When InP (F-43m) is measured, the surface energy is 0.86 J/m² ((110) face, fracture surface energy). At the r2SCAN level, the (10-10) surface of wurtzite InP (space group P63mc) (14.3 Å film) (remark: doubtful: it includes the strain energy of another functional's geometry) shows a surface formation energy of 0.64 J m⁻².